PET-MAD-S 1.6 (machine-learned potential) gives GaB$_2$As$_3$ [Imm2] a volume per atom of 16.3 Å^3/atom. PET-OMat-S (machine-learned potential) gives ScZr$_4$TiPb$_4$ [P4/m] a lowest zone-center optical phonon frequency (negative if imaginary) of 68.49 cm⁻¹. MACE-MPA-0 (machine-learned potential) predicts that HfPdGa [P$\bar{6}$2m] (remark: doubtful: it relaxed to a cell whose proportions differ from the given one's by over 8%) has a K$_0$ of 147 GPa. As measured, W2C (hexagonal) has a density of 17.27 g/cm³. DFT (r2SCAN) gives tungsten hemicarbide [Pnma] a crystallographic density D$_x$ of 16.85 g cm⁻³, a nearest-neighbor distance averaged over all atoms of 2.122 Å, a lattice parameter along the a axis of 10.52 Å, a cell parameter along the b axis of 3.049 Å, a lattice constant c of 4.667 Å and a mean W-site bond distance (CN = 3) of 2.124 Å. PET-OMAD-S (machine-learned potential) gives In$_5$NP$_2$As$_2$ [R3m] a volume per atom of 24.4 Å^3/atom. hybrid DFT (HSE06) gives TaRh$_3$Co$_3$Al [Amm2] a DOS within ~0.2 eV of E$_F$ of 0.481 states/eV per atom. hybrid DFT (HSE06) predicts that Gd$_3$SnO [Pm$\bar{3}$m] has a net magnetic moment μ of 4.61 μB per atom. r2SCAN+D3(BJ) predicts that Ti$_3$S$_4$Se$_2$ [P3m1] has a DOS within ~0.2 eV of E$_F$ of 0.290 states/eV per atom.